DFT results

the elementary step Al(CH3)3* → Al(CH3)2* + CH3* over the Al/Sc termination of Al3Sc(111) after deposition of 16.4 Al atoms per nm² (cell cross-section 1.16 nm^2) was studied in RPBE//rev-vdW-DF2 (remark: the surface itself rearranges; an adsorbed state may be short-lived; only an estimate, as no saddle converged; the top lies below the separated reactants or products), where its activation energy from the adsorbed reactant equals -0.02 eV. the TiSi(210) surface reaction HCN* → CH* + N* (Si-terminated slab, cell edges b < c < a) was studied in rev-vdW-DF2 (remark: this method missed its lab check), where its activation energy from the adsorbed reactant equals 0.91 eV and its apparent activation energy relative to the gas-phase reactant equals -0.92 eV. the reaction CHC(O)CH2O* → CHC(O)CHO* + H* on Cu(111) was studied in RPBE//rev-vdW-DF2, where its activation energy from the adsorbed reactant equals 1.12 eV. CHCC* → CH* + C2* on Al/Co-terminated CoAl(110) was studied in r²SCAN+rVV10//rev-vdW-DF2 (remark: the same calculation in rev-vdW-DF2 missed its lab check; the energy of spin polarization is rev-vdW-DF2's; the barrier may be too low, as DFT didn't follow the whole path; the slab's lower magnetic state isn't used), where its activation energy from the adsorbed reactant equals 0.78 eV. Within rev-vdW-DF2, CHNH(ads) → CNH(ads) + H(ads) on C54-TiSi2(131) (Si/Ti termination, a < b < c) (remark: this method missed its lab check) is found to have an activation energy from the adsorbed reactant of 0.82 eV. O atom transfer from adsorbed WOI2 to the Si-terminated (112) surface of tetragonal WSi2, leaving WI2* was studied in r²SCAN+rVV10//rev-vdW-DF2 (remark: the same calculation in rev-vdW-DF2 missed its lab check; the surface itself rearranges; the saddle has no imaginary mode on a rigid slab; the barrier may be too low, as DFT didn't follow the whole path), where its activation energy from the adsorbed reactant equals 0.60 eV. decomposition of adsorbed CH2C to adsorbed CH2 and adsorbed atomic carbon on the Pt(111) surface was studied in optB88-vdW//rev-vdW-DF2 (remark: the same calculation in rev-vdW-DF2 missed its lab check), where its activation energy from the adsorbed reactant equals 2.09 eV. cyclo[C(CH2CH3)CH2CH2CH2CH]* → cyclo[C(CH2CH3)CH2CH2CHCH]* + H* on Ir(211) was studied in RPBE//rev-vdW-DF2, where its activation energy from the adsorbed reactant equals 0.32 eV and its apparent activation energy relative to the gas-phase reactant equals -0.46 eV.